DFT results

Within r2SCAN+rVV10, orthorhombic cesium silver uranium telluride CsAgUTe₃ [Cmcm, #63] (at 300 K) is found to have a median speed (heat carriers along the worst direction) of 0.71 km/s and a median lifetime (heat carriers along the worst direction) of 17 ps.
rhombohedral MnGeSe₃ [R3̄, #148] (at 300 K) was studied in r2SCAN+rVV10, where its median speed (heat carriers along the best direction) equals 1.8 km/s and its median lifetime (heat carriers along the best direction) equals 15 ps.